Simulation summary

We ran PBEsol on rescaled r2SCAN geometries on a suspended (110)-oriented film, 3.11 nm in thickness, of tetragonal CuAl$_{2}$ (space group I4/mcm) (29 atomic layers, both faces Al-terminated and cut 1.35 Å above the next Al layer, with 4.9 F atoms/nm² adsorbed in an ordered layer on the top face) and found that its N(E$_{F}$) per atom of the conductor is 0.318 states/(eV atom).